Computed values

* a-GaZnO (Ga:Zn = 5:1), Ga atom (bonded to 5 O at 1.84 to 2.06 Å), quenched sample no. 5, free of defects: LAK on r²SCAN geometries (remark: such values missed their lab check; a learned potential made the glass) C_Q (e²qQ/h) of ⁷¹Ga 9.9 MHz
* amorphous 2:3:1 indium-gallium-zinc oxide, Ga atom (bonded to 5 O at 1.88 to 2.04 Å), quenched sample no. 5, free of defects: r²SCAN with semicore states (remark: such values missed their lab check; a learned potential made the glass) C_Q (e²qQ/h) of ⁷¹Ga 25.7 MHz
* amorphous 1:4:1 indium-gallium-zinc oxide, Ga atom (bonded to 4 O; 2.39 Å from the defect) at interstitial H (charge -1; as H on metal; nearest metals Zn at 1.6 Å, Ga at 1.8 Å, Ga at 2.4 Å, Ga at 2.8 Å and Ga at 2.9 Å): HSE06 on r²SCAN geometries (remark: such values missed their lab check; a learned potential made the glass; usually not the lowest form at this charge; includes a lasting rearrangement of the glass) C_Q (e²qQ/h) of ⁷¹Ga -6.9 MHz
* a-GaZnO (Ga:Zn = 1:5), Ga atom (bonded to 4 O at 1.82 to 1.93 Å), quenched sample no. 6, free of defects: r²SCAN with semicore states (remark: such values missed their lab check; a learned potential made the glass) C_Q (e²qQ/h) of ⁷¹Ga 19.1 MHz
* a-InGaO (In:Ga = 1:5), Ga atom (neighbours O at 1.83, 1.84, 1.99 and 2.26 Å; H at 1.57 Å; nearest metal In at 3.05 Å; 1.57 Å from the defect) at interstitial H (charge -1; as H on metal; nearest metals Ga at 1.6 Å, In at 2.1 Å, Ga at 3.0 Å, Ga at 3.0 Å and Ga at 3.3 Å): HSE06 on r²SCAN geometries (remark: such values missed their lab check; a learned potential made the glass; usually not the lowest form at this charge; the sign means little, as η is near 1) C_Q (e²qQ/h) of ⁷¹Ga -25.1 MHz, η (EFG) 0.95
* a-InGaO (In:Ga = 1:2), Ga atom (bonded to 4 O; 2.79 Å from the defect) at an O vacancy holding two H (charge +2; as one H on metal and a hydroxyl; the missing O was bonded to 3 Ga; nearest metals Ga at 2.0 Å, Ga at 2.1 Å, Ga at 2.3 Å, Ga at 2.8 Å and Ga at 3.1 Å): HSE06 on r²SCAN geometries (remark: such values missed their lab check; a learned potential made the glass; the sign means little, as η is near 1) C_Q (e²qQ/h) of ⁷¹Ga 21.8 MHz
* a-Ga2O3, Ga atom (bonded to 5 O at 1.84 to 2.10 Å), quenched sample no. 6, free of defects: LAK on r²SCAN geometries (remark: such values missed their lab check; a learned potential made the glass; the sign means little, as η is near 1) C_Q (e²qQ/h) of ⁷¹Ga 15.2 MHz
* amorphous 2:1:2 indium-gallium-zinc oxide, Ga atom (bonded to 5 O at 1.91 to 2.00 Å), quenched sample no. 7, free of defects: LAK on r²SCAN geometries (remark: such values missed their lab check; a learned potential made the glass) C_Q (e²qQ/h) of ⁷¹Ga 17.1 MHz